DFT results

HSE06 predicts that Cd3 V1 [Pm-3m] has a calculated energy band gap of 0.00 eV.
WC predicts that Ca2Cu3As [R-3m] has a calculated energy band gap of 0.00 eV.
PBEsol+D3(BJ) predicts that La3 Mg1 N1 [Pmmm] has a calculated energy band gap of 0.00 eV.
r2SCAN gives SnHg3S4 [P-43m] (+1% biaxial strain in the (001) plane) a calculated energy band gap of 0.47 eV.
r2SCAN predicts that Nb2 Pd1 Ta8 [C2/m] (under uniaxial strain of -0.8% in the [010] direction) has a calculated energy band gap of 0.00 eV.
HSE03 gives B1 In1 N1 P1 [C2/m] a calculated energy band gap of 1.62 eV.
HSE06 gives Br1 H1 O1 Pb1 [P6_3mc] a calculated energy band gap of 3.94 eV.
PBEsol predicts that hexagonal Laves phase Mn2Co3Ge (-1% (11-20) biaxial strain) has a calculated energy band gap of 0.00 eV.
PBEsol gives LaGdNi4Ga2 [P-6m2] (at 12 GPa) a calculated energy band gap of 0.00 eV.
r2SCAN gives Ti10ON [P-1] (-1% uniaxial strain along [001]) a calculated energy band gap of 0.00 eV.
WC predicts that La4 Pd3 Rh1 [P-1] (+2% (001) biaxial strain) has a calculated energy band gap of 0.00 eV.
DSH gives Bi2 Cl1 S4 Sc1 [C2/m] a calculated energy band gap of 2.67 eV.
r2SCAN+D3(BJ) predicts that Br3 Cl1 I2 Ti2 [Pm] has a calculated energy band gap of 0.39 eV.
Measurements on As1 S1 (realgar, P21/c) find a band gap of 2.5 eV. HSE06+D3(BJ) predicts that As1 S1 [F-43m] has a calculated energy band gap of 0.00 eV.
HSE06 gives Cd1 Co1 Se2 [P-4m2] (remark: not the ground state) a calculated energy band gap of 1.53 eV.
Experiment gives unstrained Sc2 Se3 (Fddd) a band gap of 2.13 eV. HSEsol predicts that Sc2 Se3 [Fddd] (-1% (001) biaxial strain) has a calculated energy band gap of 1.29 eV.